Computed values

Crystal; Case; Method; Remark; Result
bilayer of MoSiGeN4 (N-Ge-N-Mo-N-Si-N from the bottom) on MoSi2N4 sliding from AbBcBbA BaAcAaB to AbBcBbA CbBaBbC stacking; registry given bottom first, anions in caps, strained to a shared lattice constant a; r2SCAN+rVV10; not checked against measurements; "interlayer binding energy (in AbBcBbA BaAcAaB stacking) 29.21 meV/Å²; sliding barrier (out of AbBcBbA BaAcAaB stacking) 39.91 meV per unit cell; sliding barrier per area (out of AbBcBbA BaAcAaB stacking) 5.422 meV/Å²; sliding barrier (out of AbBcBbA CbBaBbC stacking) 1.26 meV per unit cell; peak interlayer shear stress (out of AbBcBbA BaAcAaB stacking) 1163 MPa"
an antiparallel bilayer of GaSe-type AlSe on GaSe sliding from AbbA BaaB to AbbA CbbC stacking; sites lettered from the bottom, anions in capitals, strained to a common lattice; rev-vdW-DF2; "not checked against measurements; sensitive to the choice of valence shells"; "interlayer binding energy (in AbbA CbbC stacking) 15.81 meV/Å²; sliding energy barrier out of the AbbA CbbC stacking 14.03 meV per unit cell; sliding barrier per area (out of AbbA CbbC stacking) 1.140 meV/Å²; sliding barrier out of AbbA BaaB stacking 12.80 meV per unit cell; peak interlayer shear stress (out of AbbA CbbC stacking) 269 MPa"
bilayer of GaSe-type GaInS2 (S-In-Ga-S from the bottom) on SnS2 sliding from AbC AccA to AbC BaaB stacking; registry given bottom first, anions in caps, strained to a shared lattice constant a; optB86b-vdW; "not checked against measurements; this method probably binds layers somewhat too strongly"; "interlayer binding energy (in AbC AccA stacking) 19.59 meV/Å²; per-cell sliding energy barrier out of AbC AccA stacking 19.26 meV per unit cell; sliding energy barrier per unit area out of AbC AccA stacking 1.628 meV/Å²; sliding barrier out of AbC BaaB stacking 12.02 meV per unit cell"
stack of 5 WSe2 monolayers in AbA/BcB/CbC/BaB/AcA order from the bottom; stacking sequence read from the bottom up, capital letters denote anions; optB86b-vdW; "not checked against measurements; sensitive to the choice of valence shells"; interlayer binding energy per van der Waals gap 24.98 meV/Å²
bilayer of WSiGeN4 (N-Ge-N-W-N-Si-N from the bottom) on MoSi2N4 sliding from AbBcBbA BaAcAaB to AbBcBbA CbBaBbC stacking; registry given bottom first, anions in caps, strained to a shared lattice constant a; optB86b-vdW; "not checked against measurements; this method probably binds layers somewhat too strongly"; "interlayer binding energy (in AbBcBbA BaAcAaB stacking) 28.62 meV/Å²; sliding barrier (out of AbBcBbA BaAcAaB stacking) 36.21 meV per unit cell; sliding barrier per area (out of AbBcBbA BaAcAaB stacking) 4.873 meV/Å²; sliding barrier (out of AbBcBbA CbBaBbC stacking) 1.07 meV per unit cell"
single-layer MoS2 stacked on polar single-layer CuInP2S6; 2×2-on-1×1 heterostructure, misfit strain in the polar layer, its Cu side in contact, its dipole directed toward MoS2; optB86b-vdW; "not checked against measurements; this method probably binds layers somewhat too strongly"; interlayer binding energy per unit area 21.00 meV/Å²
antiparallel bilayer of H-WTe2 on ZrS2 sliding from AbC AcA to AbC BaB stacking; registry given bottom first, anions in caps, strained to a shared lattice constant a; LDA; "not checked against measurements; rough, as the gap is nearly or fully closed; the LDA lacks long-range dispersion"; interlayer binding energy (in AbC AcA stacking) 16.77 meV/Å²
bilayer of MoSiGeN4 (N-Si-N-Mo-N-Ge-N from the bottom) on MoSiGeN4 (N-Ge-N-Mo-N-Si-N from the bottom) sliding from AbBcBbA BcCaCcB to AbBcBbA CaAbAaC stacking; stacking sequence read from the bottom up, capital letters denote anions; LDA; "not checked against measurements; the LDA lacks long-range dispersion"; interlayer binding energy per unit area 9.61 meV/Å²
bilayer of GaSe-type Ga2SSe (Se-Ga-Ga-S from the bottom) on GaSe sliding from AbbA BccB to AbbA CaaC stacking; registry given bottom first, anions in caps, strained to a shared lattice constant a; rev-vdW-DF2; "not checked against measurements; sensitive to the choice of valence shells"; "interlayer binding energy (in AbbA CaaC stacking) 15.78 meV/Å²; sliding barrier (out of AbbA CaaC stacking) 13.74 meV per unit cell; sliding barrier per area (out of AbbA CaaC stacking) 1.136 meV/Å²; sliding barrier (out of AbbA BccB stacking) 13.34 meV per unit cell; peak interlayer shear stress (out of AbbA CaaC stacking) 264 MPa"
ML BN/ML Ga2Se3 vdW heterostructure (Ga2Se3 in the polar α-In2Se3 phase); √7×√7 on √3×√3 cells, rotated by 11°, the polar layer strained to fit, the polar layer's dipole away from BN, which lies on its sixfold side; rev-vdW-DF2; "not checked against measurements; sensitive to the choice of valence shells"; "interlayer binding energy per unit area 15.26 meV/Å²; d_int (distance between the layers' facing atomic planes) 3.430 Å"
stack of two identically oriented BN monolayers gliding from the Ab Bc to the Ab Ca arrangement; biaxial strain ε = -1%, site order: bottom to top, uppercase = anion; rev-vdW-DF2; "not checked against measurements; this method probably binds layers somewhat too strongly"; "interlayer binding energy per unit area 20.29 meV/Å²; energy barrier for interlayer sliding 3.99 meV per unit cell; energy barrier per unit area for interlayer sliding 0.748 meV/Å²"
4 ML WS2 with layer sequence (AbA)(BcB)(AbA)(BaB); stacking sequence read from the bottom up, capital letters denote anions; optB86b-vdW; "not checked against measurements; this method probably binds layers somewhat too strongly"; interlayer binding energy per van der Waals gap 25.16 meV/Å²